Calculated properties

At the r²SCAN+rVV10 level, a single Bi ↔ Ge site swap in Bi₂Ge₂Te₅ in No. 160 (charge: 0) shows a total energy change on exchanging the positions of two nearby atoms of -0.34 eV.

According to HSE06, the beta-GeS₂ (001) surface in No. 14 (outermost layer 3 S, subsurface 2 S, from the bulk band edges) has a conduction band minimum below the vacuum level of 3.7 eV.

At the r²SCAN+rVV10 level, a (101)-oriented surface of UO₂(SeO₃) in No. 11 (outermost layer 2 O, subsurface 2 O and O) shows a filled surface-state level above Ev of 0.12 eV and an azimuthally averaged tensile surface stress of 0.4 N/m.

At the r²SCAN with HSE06 band edges level, the H interstitial (Hᵢ) in Na₃SbO₃ in No. 217 shows an unpaired-spin count for q = +1 of 0.00, an unpaired-spin count for q = 0 of 1 and an unpaired-spin count for q = -1 of 0.00.

According to DD-RSH-CAM, F substituting for O (F_O) in ZnO in No. 216 (remark: further charges may be stable) has a (+/0) CTL above the VBM of 3.69 eV and a (+/0) CTL below the CBM of 0.03 eV.

At the r²SCAN+rVV10 with HSE06 band edges level, N substituting for Se (N_Se) in GaSe in No. 12 (most favourable growth environment for this defect, position 4i, (x, y, z) = (0.34, 0, 0.32)) shows a formation energy in the +1 charge state with the Fermi level at the valence band maximum of 2.62 eV, a formation energy in the 0 charge state with the Fermi level at the valence band maximum of 2.19 eV and a formation energy in the -1 charge state with the Fermi level at the valence band maximum of 2.78 eV.

According to r²SCAN with HSE06 band edges, a missing Cu atom (v_Cu) in CuPt₂S₄ in No. 10 (in the growth regime where the defect forms most readily) has a formation energy in the 0 charge state with the Fermi level at the valence band maximum of 1.24 eV and a formation energy in the -1 charge state with the Fermi level at the valence band maximum of 1.28 eV.

According to r²SCAN with HSE06 band edges, Li on Mg's site in MgGe2O5 in P-1 (in the growth that favours it most) (remark: further charges may be stable) has a formation energy in the 0 charge state with the Fermi level at the valence band maximum of 1.51 eV and a formation energy in the -1 charge state with the Fermi level at the valence band maximum of 2.94 eV.